DFT results

freestanding (112)-oriented tetragonal ZrO2 (P42/nmc) thin film with a thickness of 5 cation layers, Miller indices referred to a 3.6 × 3.6 × 5.2 Å cell, clean surface, symmetry-constrained | LDA on r2SCAN+rVV10 geometries (remark: not checked against measurements) | energy of the crystal that it was cut from relative to the bulk monoclinic (P21/c) phase 54.7 meV per cation